First-principles data

- excess carbon atom in a-Ti$_{35}$Al$_{15}$N$_{50}$, in one cell, at the highest saddle of the easiest endless path, with nearby atoms N 1.90, Ti 1.94, Ti 2.15, Ti 2.19 Å away: r2SCAN (remark: a learned potential made the glass) imaginary vibrational wavenumber of the carbon atom in a frozen host matrix, lowest of three modes 172 cm-1, frozen-host C vibrational frequency ν$_{2}$ (second of three in ascending order) 395 cm-1, C vib. freq. (highest of 3, fixed host) 704 cm-1